First-principles data

With HSE06 on r2SCAN geometries, we obtain for an O atom (bonded to 1 In and 2 Ga; 3.23 Å from the defect) at interstitial H (charge +1; as a hydroxyl; nearest metals Zn at 2.4 Å, Ga at 2.5 Å, In at 2.7 Å, Zn at 2.8 Å and Zn at 2.9 Å) in amorphous mixed oxide of indium, gallium and zinc in the atomic proportions 1:2:1 (remark: such values missed their lab check; a learned potential made the glass) a quadrupole coupling C_Q of ¹⁷O of 5.06 MHz. Calculations on an O atom (bonded to 1 In and 2 Ga; 3.22 Å from the defect) at interstitial H (charge +1; as a hydroxyl; nearest metals Ga at 2.4 Å, Zn at 2.5 Å, In at 2.6 Å, In at 2.8 Å and Zn at 3.4 Å) in amorphous mixed oxide of indium, gallium and zinc in the atomic proportions 1:4:1 with LAK on r2SCAN geometries (remark: such values missed their lab check; a learned potential made the glass) yield a quadrupole coupling C_Q of ¹⁷O of 6.10 MHz. Calculations on an O atom (neighbours Ga at 1.92 Å (which has 4 O), In at 2.12 Å (5 O), Zn at 2.19 Å (4 O), In at 2.29 Å (4 O); 2.54 Å from the defect) at an O vacancy holding one H (charge -1; as H on metal; the missing O was bonded to 3 In and 1 Zn; nearest metals In at 1.7 Å, Zn at 1.7 Å, In at 2.1 Å, In at 2.5 Å and Ga at 3.6 Å) in InGaZnO₄ in the amorphous phase with HSE06 on r2SCAN geometries (remark: such values missed their lab check; a learned potential made the glass; it may ionize in a larger cell; metals trap two of the electrons, and in HSE06 such forms are almost never as stable as charge +1) yield a quadrupole coupling C_Q of ¹⁷O of 3.20 MHz and a field-gradient asymmetry η of 0.50. Calculations on an O atom (bonded to 1 Ga and 2 Zn; 3.76 Å from the defect) at interstitial H (charge +1; as a hydroxyl; nearest metals Ga at 2.4 Å, Zn at 2.7 Å, Ga at 2.8 Å, Zn at 2.8 Å and Ga at 3.4 Å) in a-GaZnO (Ga:Zn = 1:1) with r2SCAN (remark: such values missed their lab check; a learned potential made the glass) yield a quadrupole coupling C_Q of ¹⁷O of 5.09 MHz and a field-gradient asymmetry η of 0.48. With r2SCAN, we obtain for an O atom (bonded to 1 Ga and 3 Zn at 1.86 to 2.11 Å) in a-GaZnO (Ga:Zn = 1:2) (pristine structure from quench run 5) (remark: such values missed their lab check; a learned potential made the glass; the sign means little, as η is near 1) a quadrupole coupling C_Q of ¹⁷O of -2.18 MHz and a field-gradient asymmetry η of 0.98. With HSE06 on r2SCAN geometries, we obtain for an O atom (bonded to 3 Ga; 2.25 Å from the defect) at interstitial H (charge -1; as H on metal; nearest metals Ga at 1.6 Å, Ga at 2.3 Å, Ga at 2.5 Å, Ga at 2.7 Å and Ga at 3.0 Å) in amorphous mixed oxide of indium, gallium and zinc in the atomic proportions 2:3:1 (remark: such values missed their lab check; a learned potential made the glass; usually not the lowest form at this charge) a quadrupole coupling C_Q of ¹⁷O of 5.62 MHz. Calculations on an O atom (bonded to 1 In and 2 Ga; 3.55 Å from the defect) at interstitial H (charge +1; as a hydroxyl; nearest metals Ga at 2.3 Å, Ga at 2.5 Å, Ga at 2.7 Å, In at 2.9 Å and In at 3.1 Å) in amorphous In-Ga oxide (In:Ga = 1:5) with r2SCAN (remark: such values missed their lab check; a learned potential made the glass) yield a quadrupole coupling C_Q of ¹⁷O of 4.41 MHz and a field-gradient asymmetry η of 0.28. With r2SCAN, we obtain for an O atom (bonded to 1 In and 2 Zn; 2.90 Å from the defect) at interstitial H (charge -1; as a hydroxyl; nearest metals In at 2.7 Å, Zn at 2.7 Å, Zn at 2.7 Å, Ga at 2.9 Å and Zn at 3.0 Å) in amorphous mixed oxide of indium, gallium and zinc in the atomic proportions 2:1:2 (remark: such values missed their lab check; a learned potential made the glass; metals trap two of the electrons, and in HSE06 such forms are almost never as stable as charge +1; includes a lasting rearrangement of the glass) a quadrupole coupling C_Q of ¹⁷O of 5.74 MHz and a field-gradient asymmetry η of 0.44. With LAK on r2SCAN geometries, we obtain for an O atom (neighbours Ga at 1.83 Å (which has 4 O), Ga at 1.86 Å (4 O), Ga at 1.96 Å (6 O); 3.93 Å from the defect) at an O vacancy with one H 2.4 Å away (charge -1; as H on metal; the missing O was bonded to 4 Ga; the metals nearest to the vacant site are Ga at 1.2 Å, Ga at 1.5 Å, Ga at 3.2 Å, Ga at 3.4 Å and Ga at 3.4 Å) in Ga₂O₃ in the amorphous phase (remark: such values missed their lab check; a learned potential made the glass; metals trap two of the electrons) a quadrupole coupling C_Q of ¹⁷O of 3.53 MHz and a field-gradient asymmetry η of 0.62. Calculations on an O atom (bonded to 1 In and 2 Zn; 3.08 Å from the defect) at an O vacancy (charge 0; the missing O was bonded to 1 In and 2 Zn; nearest metals Zn at 1.7 Å, In at 1.8 Å, Zn at 2.3 Å, Zn at 3.4 Å and Zn at 3.5 Å) in a-InZnO (In:Zn = 1:1) with LAK on r2SCAN geometries (remark: such values missed their lab check; a learned potential made the glass; the structure isn't a minimum in HSE06) yield a quadrupole coupling C_Q of ¹⁷O of 4.45 MHz. Calculations on an O atom (bonded to 3 In; 3.56 Å from the defect) at interstitial H (charge -1; as H on metal; nearest metals In at 1.8 Å, In at 2.0 Å, Ga at 2.9 Å, In at 3.1 Å and In at 3.3 Å) in a-InGaO (In:Ga = 3:1) with LAK on r2SCAN geometries (remark: such values missed their lab check; a learned potential made the glass; usually not the lowest form at this charge) yield a quadrupole coupling C_Q of ¹⁷O of 5.41 MHz. With LAK on r2SCAN geometries, we obtain for an O atom (bonded to 4 In; 3.52 Å from the defect) at an O vacancy holding one H (charge +1; as H on metal; the missing O was bonded to 2 In and 1 Ga; nearest metals Ga at 1.9 Å, In at 2.1 Å, In at 2.7 Å, In at 3.3 Å and In at 3.5 Å) in a-InGaO (In:Ga = 2:1) (remark: such values missed their lab check; a learned potential made the glass) a quadrupole coupling C_Q of ¹⁷O of -2.48 MHz. Calculations on an O atom (bonded to 2 In and 1 Ga; 2.89 Å from the defect) at an O vacancy (charge +2; the missing O was bonded to 1 In and 2 Ga; nearest metals Ga at 1.8 Å, In at 1.9 Å, Ga at 2.9 Å, Ga at 3.2 Å and In at 3.7 Å) in a-InGaO (In:Ga = 1:1) with r2SCAN (remark: such values missed their lab check; a learned potential made the glass) yield a quadrupole coupling C_Q of ¹⁷O of 5.42 MHz and a field-gradient asymmetry η of 0.31. Calculations on an O atom (bonded to 1 In and 3 Ga at 1.90 to 2.19 Å) in a-InGaO (In:Ga = 1:2) (pristine structure from quench run 7) with HSE06 on r2SCAN geometries (remark: such values missed their lab check; a learned potential made the glass; the sign means little, as η is near 1) yield a quadrupole coupling C_Q of ¹⁷O of 2.90 MHz. With LAK on r2SCAN geometries, we obtain for an O atom (bonded to 2 In and 2 Zn; 2.45 Å from the defect) at an O vacancy (charge +2; the missing O was bonded to 3 In and 1 Zn; nearest metals In at 2.3 Å, In at 2.3 Å, In at 2.4 Å, Zn at 2.8 Å and Zn at 3.3 Å) in amorphous mixed oxide of indium, gallium and zinc in the atomic proportions 2:1:3 (remark: such values missed their lab check; a learned potential made the glass) a quadrupole coupling C_Q of ¹⁷O of -2.98 MHz. Calculations on an O atom (bonded to 4 In at 2.13 to 2.31 Å) in amorphous mixed oxide of indium, gallium and zinc in the atomic proportions 4:1:1 (pristine structure from quench run 6) with HSE06 on r2SCAN geometries (remark: such values missed their lab check; a learned potential made the glass) yield a quadrupole coupling C_Q of ¹⁷O of 2.35 MHz. With r2SCAN, we obtain for an O atom (bonded to 4 Zn; 3.17 Å from the defect) at an O vacancy holding one H (charge -1; as H on metal; the missing O was bonded to 1 Ga and 3 Zn; nearest metals Ga at 1.6 Å, Zn at 1.7 Å, Zn at 2.1 Å, Zn at 2.2 Å and Zn at 3.0 Å) in a-GaZnO (Ga:Zn = 1:5) (remark: such values missed their lab check; a learned potential made the glass; it may ionize in a larger cell; metals trap two of the electrons, and in HSE06 such forms are almost never as stable as charge +1) a quadrupole coupling C_Q of ¹⁷O of -1.94 MHz and a field-gradient asymmetry η of 0.60. With r2SCAN, we obtain for an O atom (bonded to 1 Ga and 2 Zn; to 2 Ga and 2 Zn without the defect; 2.35 Å from the defect) at an O vacancy (charge +2; the missing O was bonded to 2 Ga and 2 Zn; nearest metals Ga at 2.1 Å, Zn at 2.2 Å, Ga at 2.4 Å, Ga at 3.5 Å and Zn at 3.5 Å) in amorphous Ga-Zn oxide (Ga:Zn = 2:1) (remark: such values missed their lab check; a learned potential made the glass; includes a lasting rearrangement of the glass; the sign means little, as η is near 1) a quadrupole coupling C_Q of ¹⁷O of 4.06 MHz and a field-gradient asymmetry η of 0.99. Calculations on an O atom (bonded to 3 Ga; 2.80 Å from the defect) at an O vacancy (charge 0; the missing O was bonded to 3 Ga and 1 Zn; nearest metals Ga at 1.6 Å, Ga at 1.8 Å, Ga at 2.1 Å, Zn at 2.7 Å and Ga at 3.5 Å) in a-GaZnO (Ga:Zn = 5:1) with r2SCAN (remark: such values missed their lab check; a learned potential made the glass) yield a quadrupole coupling C_Q of ¹⁷O of 5.54 MHz and a field-gradient asymmetry η of 0.45. With HSE06 on r2SCAN geometries, we obtain for an O atom (bonded to 2 In and 2 Zn; 2.52 Å from the defect) at an O vacancy holding one H (charge -1; as H on metal; the missing O was bonded to 2 In and 2 Zn; nearest metals Zn at 1.8 Å, In at 1.9 Å, In at 1.9 Å, Zn at 2.5 Å and Zn at 3.1 Å) in amorphous mixed oxide of indium, gallium and zinc in the atomic proportions 5:1:6 (remark: such values missed their lab check; a learned potential made the glass; the structure isn't a minimum in HSE06; metals trap two of the electrons, and in HSE06 such forms are almost never as stable as charge +1) a quadrupole coupling C_Q of ¹⁷O of 1.66 MHz. With HSE06 on r2SCAN geometries, we obtain for an O atom (bonded to 1 In and 2 Ga at 1.85 to 2.12 Å) in amorphous mixed oxide of indium, gallium and zinc in the atomic proportions 3:1:1 (pristine structure from quench run 5) (remark: such values missed their lab check; a learned potential made the glass) a quadrupole coupling C_Q of ¹⁷O of 4.81 MHz. Calculations on an O atom (bonded to 2 In and 2 Ga at 1.91 to 2.41 Å) in amorphous mixed oxide of indium, gallium and zinc in the atomic proportions 3:2:1 (pristine structure from quench run 8) with r2SCAN (remark: such values missed their lab check; a learned potential made the glass) yield a quadrupole coupling C_Q of ¹⁷O of 3.07 MHz and a field-gradient asymmetry η of 0.46. With r2SCAN, we obtain for an O atom (bonded to 4 In; 2.36 Å from the defect) at an O vacancy with one H 2.3 Å away (charge -1; as H on metal; the missing O was bonded to 1 In and 2 Zn; the metals nearest to the vacant site are Zn at 1.5 Å, Zn at 1.6 Å, In at 1.8 Å, In at 3.0 Å and In at 3.7 Å) in amorphous In-Zn oxide (In:Zn = 5:1) (remark: such values missed their lab check; a learned potential made the glass; it may ionize in a larger cell; metals trap two of the electrons, and in HSE06 such forms are almost never as stable as charge +1) a quadrupole coupling C_Q of ¹⁷O of -2.09 MHz and a field-gradient asymmetry η of 0.89. With r2SCAN, we obtain for an O atom (bonded to 4 In and 1 Zn at 2.19 to 2.46 Å) in amorphous mixed oxide of indium, gallium and zinc in the atomic proportions 10:1:1 (pristine structure from quench run 7) (remark: such values missed their lab check; a learned potential made the glass) a quadrupole coupling C_Q of ¹⁷O of 0.71 MHz and a field-gradient asymmetry η of 0.80. With LAK on r2SCAN geometries, we obtain for an O atom (bonded to 3 In and 1 Zn; 3.06 Å from the defect) at two interstitial H from a split H2 (charge 0; as one H on metal and a hydroxyl; the metals nearest to either H are Zn at 1.6 Å, Zn at 2.4 Å, Zn at 2.4 Å, Zn at 2.5 Å and In at 2.6 Å) in amorphous In-Zn oxide (In:Zn = 1:2) (remark: such values missed their lab check; a learned potential made the glass) a quadrupole coupling C_Q of ¹⁷O of 2.46 MHz. With LAK on r2SCAN geometries, we obtain for an O atom (bonded to 1 In, 1 Ga and 1 Zn; to 1 In, 2 Ga and 1 Zn without the defect; 2.76 Å from the defect) at an O vacancy (charge +2; the missing O was bonded to 1 In and 2 Zn; nearest metals Zn at 1.9 Å, Zn at 2.2 Å, Zn at 2.6 Å, In at 3.0 Å and In at 3.4 Å) in amorphous mixed oxide of indium, gallium and zinc in the atomic proportions 1:1:4 (remark: such values missed their lab check; a learned potential made the glass) a quadrupole coupling C_Q of ¹⁷O of 4.49 MHz. Calculations on an O atom (bonded to 4 In; 3.17 Å from the defect) at interstitial H (charge -1; as H on metal; nearest metals In at 1.9 Å, In at 2.7 Å, In at 2.9 Å, In at 3.1 Å and In at 3.2 Å) in In₂O₃ in the amorphous phase with r2SCAN (remark: such values missed their lab check; a learned potential made the glass; usually not the lowest form at this charge) yield a quadrupole coupling C_Q of ¹⁷O of -1.92 MHz and a field-gradient asymmetry η of 0.26. With LAK on r2SCAN geometries, we obtain for an O atom (bonded to 2 Ga and 2 Zn; 3.51 Å from the defect) at interstitial H (charge -1; as a hydroxyl; nearest metals Ga at 2.4 Å, Zn at 2.5 Å, In at 2.6 Å, Zn at 2.8 Å and Zn at 2.8 Å) in amorphous In-Ga-Zn oxide (In:Ga:Zn = 1:3:2) (remark: such values missed their lab check; a learned potential made the glass; metals trap two of the electrons, and in HSE06 such forms are almost never as stable as charge +1) a quadrupole coupling C_Q of ¹⁷O of 1.89 MHz. With HSE06 on r2SCAN geometries, we obtain for an O atom (bonded to 3 In and 1 Zn; 3.79 Å from the defect) at interstitial H (charge -1; as a hydroxyl; nearest metals Ga at 2.3 Å, In at 2.6 Å, In at 2.8 Å, In at 2.8 Å and Ga at 3.0 Å) in amorphous In-Ga-Zn oxide (In:Ga:Zn = 3:1:2) (remark: such values missed their lab check; a learned potential made the glass; it may ionize in a larger cell; metals trap two of the electrons, and in HSE06 such forms are almost never as stable as charge +1) a quadrupole coupling C_Q of ¹⁷O of -2.76 MHz. With LAK on r2SCAN geometries, we obtain for an O atom (bonded to 2 In and 2 Zn; 3.28 Å from the defect) at an O vacancy with one H 4.1 Å away (charge -1; as H on metal; the missing O was bonded to 1 In and 3 Zn; the metals nearest to the vacant site are In at 1.4 Å, Zn at 1.8 Å, Zn at 2.1 Å, Zn at 2.7 Å and Zn at 3.3 Å) in amorphous In-Zn oxide (In:Zn = 1:3) (remark: such values missed their lab check; a learned potential made the glass; it may ionize in a larger cell; metals trap two of the electrons, and in HSE06 such forms are almost never as stable as charge +1; the sign means little, as η is near 1) a quadrupole coupling C_Q of ¹⁷O of 2.31 MHz. Calculations on an O atom (bonded to 3 In at 2.04 to 2.17 Å) in a-InZnO (In:Zn = 2:1) (pristine structure from quench run 4) with r2SCAN (remark: such values missed their lab check; a learned potential made the glass) yield a quadrupole coupling C_Q of ¹⁷O of 4.09 MHz and a field-gradient asymmetry η of 0.32.